{"compound": "hcp chromium monohydride", "method": "r2SCAN+D3", "formation energy [eV/atom]": 0.02, "experiment": "formation enthalpy = -6 kJ/mol (298 to 423 K)"}
{"compound": "double perovskite Ba2MgWO6", "space_group": "Fm-3m", "method": "rev-vdW-DF2", "formation energy [eV/atom]": -2.96}
{"compound": "CeMoO₄Cl", "space_group": "Pc, No. 7", "method": "optB86b-vdW", "formation energy [eV/atom]": -2.63}
{"compound": "K₂AgIn₃Se₆", "space_group": "C2/c, No. 15", "method": "optB86b-vdW", "formation energy [eV/atom]": -0.74}